Simulation summary

| crystal | symmetry | case | method | remark | result |
|---|---|---|---|---|---|
| PtSe2 | - | sheet | DFT-PBE | doubtful | harmonic average of the effective mass of holes over crystal directions 0.732 m_e |
| hexagonal Ca5 O6 Zn1 | P-6m2 | +3% isotropic strain within the (0001) plane | DFT-PBE | - | harmonic average of the effective mass of holes over crystal directions 3.229 m_e; strain energy 12.23 meV atom⁻¹; average in-plane normal stress (+ tensile, − compressive) 3.954 GPa |
| monoclinic Ge1 S5 Se3 Sn3 | Pm | +0.8% isotropic strain within the (001) plane | DFT (LDA) | doubtful: the k-points may have missed a band edge, or a crossing of bands | harmonic average of the effective mass of holes over crystal directions 0.608 m_e |
| Sr2MgGe2O7 | P-421m | -0.5% uniaxial strain along [001] | DFT-PBEsol | doubtful | harmonic average of the effective mass of holes over crystal directions 5.589 m_e |
| orthorhombic Hf1 O9 Sr3 Ti2 | Cmmm | - | DFT-PBEsol | - | harmonic average of the effective mass of holes over crystal directions 1.215 m_e |
| w-boron nitride | P63mc | under uniaxial strain of +2.4% in the [1-100] direction, other dimensions fixed | DFT-PBE | - | harmonic average of the effective mass of holes over crystal directions 0.695 m_e; strain energy 9.388 meV atom⁻¹; uniaxial stress (tension positive) 20.80 GPa |
| stannite copper zinc germanium sulfide | - | - | DFT-PBEsol | - | harmonic average of the effective mass of holes over crystal directions 0.249 m_e; arithmetic mean of the Voigt and Reuss shear moduli 36.10 GPa; modulus of elasticity (Hill average) 95.01 GPa; elastic stiffness constant C11 115.3 GPa; elastic stiffness constant C12 71.39 GPa |
| orthorhombic Hf1 O6 Pb2 Ti1 | Amm2 | - | r2SCAN+rVV10 | doubtful | harmonic average of the effective mass of holes over crystal directions 0.605 m_e |
| orthorhombic tin monoxide | Pmn21 | under uniaxial strain of +2% in the [001] direction, other dimensions fixed | rSCAN | - | harmonic average of the effective mass of holes over crystal directions 0.836 m_e |
| aluminum nitride | - | +1% isotropic strain within the (10-10) plane | PW91 | - | harmonic average of the effective mass of holes over crystal directions 0.710 m_e; strain energy 2.454 meV atom⁻¹; average in-plane normal stress (+ tensile, − compressive) 3.899 GPa |
| orthorhombic Mo3 S8 W1 | Imm2 | [100] axis strained uniaxially by -0.75% | GFN1-xTB (tight binding) | doubtful | harmonic average of the effective mass of holes over crystal directions 1.202 m_e |
| hexagonal C2 Si1 Ti1 | P63mc | -1.5% isotropic strain within the (0001) plane | DFT-PBE | doubtful | harmonic average of the effective mass of holes over crystal directions 0.455 m_e |